TbNiGe (Pnma) / DFT (r2SCAN) / shear modulus 61 GPa / Young's modulus 155 GPa
ScCoRu (Imma) / DFT-PBEsol / shear modulus 65 GPa / Young's modulus 176 GPa
TlDy₃Te₂ (C2/m) / DFT (r2SCAN) / shear modulus 32 GPa / Young's modulus 82 GPa
DyICl2 (Cmcm) / r2SCAN+rVV10 / shear modulus 16 GPa / Young's modulus 40 GPa
Cr3MnGa2 (P4mm), no spin / DFT (r2SCAN) / shear modulus 116 GPa / Young's modulus 295 GPa
LiGe₂Te₃ (C2/m) / r2SCAN+rVV10 / shear modulus 14 GPa / Young's modulus 35 GPa
Ca₂Sb₂Te₅ (P-3m1) / r2SCAN+rVV10 / shear modulus 21 GPa / Young's modulus 53 GPa
Mg3HgO4 (Cm) / DFT (r2SCAN) / shear modulus 24 GPa / Young's modulus 66 GPa
Ta₆C₃N (R3) / DFT (r2SCAN) / shear modulus 141 GPa / Young's modulus 365 GPa
MgZn₇O₈ (P3m1) / DFT (r2SCAN) / shear modulus 43 GPa / Young's modulus 117 GPa
CaBe2Ge2-type ThNi₂P₂ / r2SCAN+rVV10 / shear modulus 77 GPa / Young's modulus 201 GPa
Cs₂PSe₅ (P-1) / r2SCAN+rVV10 / shear modulus 7 GPa / Young's modulus 18 GPa
In₃GaP₄ (I-42m) / DFT (r2SCAN) / shear modulus 39 GPa / Young's modulus 99 GPa
Ni₂MnGa (I4/mmm) / DFT (r2SCAN) / shear modulus 70 GPa / Young's modulus 183 GPa
LaAg₁₀Zn₂ (C2/m) / DFT (r2SCAN) / shear modulus 25 GPa / Young's modulus 68 GPa
Ta₆AlC₄ (Cmcm) / DFT (r2SCAN) / shear modulus 153 GPa / Young's modulus 382 GPa
Ba₂Co₂AlF₁₁ (P3₂) / r2SCAN+U / shear modulus 24 GPa / Young's modulus 64 GPa
PdPb₂ (I4/mcm) / r2SCAN+rVV10 / shear modulus 22 GPa / Young's modulus 60 GPa
Ti₈C₂N₃ (C2/m) / DFT (r2SCAN) / shear modulus 111 GPa / Young's modulus 279 GPa
In₅As₃S₃ (Pmm2) / r2SCAN+rVV10 / shear modulus 15 GPa / Young's modulus 39 GPa
NbMo3 (Fm-3m) / DFT (r2SCAN) / shear modulus 107 GPa / Young's modulus 280 GPa
PtS₂ (platinum disulphide) (R-3m) / r2SCAN+rVV10 / shear modulus 26 GPa / Young's modulus 67 GPa
Zr6Cu16Al7 (Fm-3m) / DFT (r2SCAN) / shear modulus 85 GPa / Young's modulus 213 GPa
Ta2V3Si (P63/mmc) / DFT (r2SCAN) / shear modulus 76 GPa / Young's modulus 203 GPa